First-principles data

H-terminated Si(100)-(2×1) (one H per dimer atom), surface Si atom (bonded to 3 Si; 2.7 Å below the adsorbate-free surface's top heavy atom; one of 2 alike) beside intact adsorbed CH2, 0.85 nm⁻² coverage by r2SCAN+rVV10 (remark: at best metastable, as a reacted form is lower; a bond of the surface opens) -> shortest Si–Si bond length 2.32 Å, max. Si-Si bond distance 2.33 Å
the Σ73 (1 1 12)[1-10] symmetric tilt grain boundary in bcc W by PBEsol+SOC + Landauer transport (remark: the same calculation in r2SCAN missed its lab check) -> resistance-area product 0.896 fΩ m², ⟨R⟩, average electron reflection probability 42.2 %, conductance per area from the Landauer formula 0.4718 ×10¹⁵ S/m²
pristine Mo(110), reaction benzotriazole → C6H5N3* (with its ring open), in-plane cell area 1.12 nm², pressure of the gas 10 Pa by transition-state theory on rev-vdW-DF2//r2SCAN+rVV10 (remark: this method missed its lab check on sticking probabilities) -> log10 of net reaction events per site per second at 150 °C, disregarding competing reactions 4.4, log10 of net reaction events per site per second at 250 °C, disregarding competing reactions 4.3, log10 of net reaction events per site per second at 350 °C, disregarding competing reactions 4.3, log10 of net reaction events per site per second at 450 °C, disregarding competing reactions 4.3
NbCl5 adsorbed on hydroxylated anatase TiO2(001), with 4.7 terminal OH per nm², coverage 0.78 per nm², intact by r2SCAN+rVV10 (remark: the real surface's reconstruction is left out) -> net charge of the adsorbed species by Bader partitioning -0.08 e, vacuum-level change caused by the adsorbate 0.48 eV
CH2CCCHCHCH adsorbed on Al/Ir-terminated IrAl(110) by rev-vdW-DF2 (remark: this method missed its lab check) -> formation energy with CH4(g) and H2(g) as reference states 6.50 eV
an adatom of Ni on free-standing monolayer h-BN by hybrid DFT (HSE06) (remark: the conduction band edge is a weakly bound state; such values missed their lab check) -> (0/1+) CTL below the CBM 3.95 eV, (1-/0) CTL below the CBM 0.90 eV
single Ni adatom on a (1×1) Ni monolayer on Ru(0001) by r2SCAN+rVV10 (remark: this method missed its lab check on metal adatoms; it's partly embedded in the top layer; the program warned about an electronic state; the added element's arrangement is assumed) -> adsorption energy relative to the free atom (negative = bound) -3.821 eV
α-cristobalite SiO2(101) terminated by 4.9 non-geminal single silanol groups per nm², reaction O-SiH3* + H2O2 → O-SiH2(OH)* + H2O (oxidant's insertion; following O-H* + SiH3(NiPr2) → O-SiH3* + HNiPr2; the grafted Si is bonded to one O of the surface), surface cell area 1.63 nm² by HSE06-D3(BJ)//r2SCAN+rVV10 (remark: not checked against measurements) -> adsorption energy before reaction, E(adsorbed) − E(separated) -0.65 eV, E(separated products) − E(separated reactants) -5.02 eV, reaction energy excluding product desorption (separated reactants to adsorbed products) -5.47 eV, ΔE_des of the gaseous product 0.45 eV
clean TiN (100) facet, bis(tert-butylimido)bis(dimethylamido)molybdenum adsorbed on a full inhibitor layer of butanethiol (bound by BuSH → C4H9S* + ½ H2; 5.6 per nm²), in-plane cell area 1.78 nm², pressure of the gas 10 Pa by transition-state theory on rev-vdW-DF2//r2SCAN+rVV10 (remark: not checked against measurements; the reference layer relaxed to a lower form; with estimated vibrations) -> log10 θ_mol,eq (fractional, non-reactive) at 250 °C -11.8
O vacancy near the interface of SiO2 on Si0.75Ge0.25(001) strained to Si, 2.0 Å into the amorphous SiO2 from interface 1, total charge 0, reaction: Si-Si + H2O → Si-OH + H-Si by hybrid DFT (HSE06) (remark: one path at one site in one model; not checked against measurements) -> forward energy barrier 1.08 eV, reverse activation energy 2.19 eV, E_FS − E_IS -1.11 eV
aluminum nitride, B–H defect pair (B_Al–H_i), charge -1, Cs symmetry, local vibrational mode: the highest of 5, mainly a stretch of B-H by RPBE at r2SCAN's lattice -> harmonic frequency 2354 1/cm
the reaction NiCp(NO)* + H* → Ni(NO)* + CpH* on Ni-terminated δ-Ni2Si(100) (axes b < a < c) by harmonic transition-state theory on r2SCAN+rVV10//rev-vdW-DF2 (remark: the same calculation in rev-vdW-DF2 missed its lab check on barriers; the saddle is only one stage's, and another may be higher; DFT didn't follow the whole path) -> log10 k_fwd (s⁻¹ per site, unit coverages) at 200 °C 6.6, log10 k_fwd (s⁻¹ per site, unit coverages) at 300 °C 7.6, log10 k_fwd (s⁻¹ per site, unit coverages) at 400 °C 8.4, log10 of the reverse reaction rate per site in s⁻¹ at unit coverages and 300 °C 7.4